HfCr2Ga4 [I4/mmm, No. 139] was studied in DFT-r2SCAN, where its electronic density of states at the Fermi level N(EF) equals 0.24 per eV per atom.

La2Ni3IrGe4 [P4mm, No. 99] was studied in DFT-r2SCAN, where its electronic density of states at the Fermi level N(EF) equals 0.59 per eV per atom.